{"compound": "amorphous-phase InGaZnO4", "system": "O atom (bonded to 2 In and 2 Zn; 3.13 Å from the defect) at an O vacancy holding one H (charge -1; as H on metal; the missing O was bonded to 3 In and 1 Zn; nearest metals Zn at 1.7 Å, In at 2.0 Å, In at 2.3 Å, In at 2.3 Å and Zn at 3.0 Å)", "method": "LAK on r²SCAN geometries", "remark": "such values missed their lab check; a learned potential made the glass; it may ionize in a larger cell; metals trap two of the electrons, and in HSE06 such forms are almost never as stable as charge +1", "oxygen-17 quadrupolar coupling C_Q [MHz]": -2.79}
{"compound": "a-InGaZnO (In:Ga:Zn = 2:1:2)", "system": "O atom (bonded to 3 In; 3.08 Å from the defect) at an O vacancy holding one H (charge -1; as H on metal; the missing O was bonded to 3 In and 1 Ga; nearest metals Ga at 1.6 Å, In at 2.2 Å, In at 2.4 Å, In at 2.5 Å and Ga at 3.4 Å)", "method": "DFT-r2SCAN", "remark": "such values missed their lab check; a learned potential made the glass; it may ionize in a larger cell; metals trap two of the electrons, and in HSE06 such forms are almost never as stable as charge +1; includes a lasting rearrangement of the glass", "oxygen-17 quadrupolar coupling C_Q [MHz]": 5.13, "EFG tensor asymmetry": 0.12}
{"compound": "amorphous Ga-Zn-O with Ga:Zn = 5:1", "system": "O atom (bonded to 2 Ga and 1 Zn at 1.85 to 2.02 Å), pristine structure from quench run 1", "method": "HSE06 on r²SCAN geometries", "remark": "such values missed their lab check; a learned potential made the glass", "oxygen-17 quadrupolar coupling C_Q [MHz]": 6.14}
{"compound": "a-InGaZnO (In:Ga:Zn = 4:2:3)", "system": "O atom (bonded to 1 In, 1 Ga and 2 Zn; 3.00 Å from the defect) at an O vacancy (charge +2; the missing O was bonded to 1 In, 1 Ga and 1 Zn; nearest metals Zn at 2.0 Å, Ga at 2.5 Å, In at 2.5 Å, Zn at 3.2 Å and Ga at 3.6 Å)", "method": "HSE06 on r²SCAN geometries", "remark": "such values missed their lab check; a learned potential made the glass", "oxygen-17 quadrupolar coupling C_Q [MHz]": -2.32}
{"compound": "amorphous Ga-Zn-O with Ga:Zn = 1:2", "system": "O atom (bonded to 2 Ga and 1 Zn at 1.86 to 1.93 Å), pristine structure from quench run 1", "method": "HSE06 on r²SCAN geometries", "remark": "such values missed their lab check; a learned potential made the glass", "oxygen-17 quadrupolar coupling C_Q [MHz]": 5.89}
{"compound": "amorphous-phase Ga2O3", "system": "O atom (bonded to 3 Ga at 1.85 to 1.94 Å), pristine structure from quench run 3", "method": "DFT-r2SCAN", "remark": "such values missed their lab check; a learned potential made the glass", "oxygen-17 quadrupolar coupling C_Q [MHz]": 4.80, "EFG tensor asymmetry": 0.39}
{"compound": "a-InGaZnO (In:Ga:Zn = 1:1:2)", "system": "O atom (bonded to 2 Ga and 1 Zn at 1.85 to 1.90 Å), pristine structure from quench run 1", "method": "DFT-r2SCAN", "remark": "such values missed their lab check; a learned potential made the glass", "oxygen-17 quadrupolar coupling C_Q [MHz]": 5.16, "EFG tensor asymmetry": 0.22}
{"compound": "a-InGaZnO (In:Ga:Zn = 1:3:2)", "system": "O atom (bonded to 3 Ga; 2.51 Å from the defect) at an O vacancy holding two H (charge 0; as two H on metals; the missing O was bonded to 2 Ga and 1 Zn; nearest metals Ga at 1.7 Å, Zn at 2.0 Å, Ga at 2.0 Å, Ga at 3.1 Å and In at 3.4 Å)", "method": "DFT-r2SCAN", "remark": "such values missed their lab check; a learned potential made the glass", "oxygen-17 quadrupolar coupling C_Q [MHz]": 3.71, "EFG tensor asymmetry": 0.20}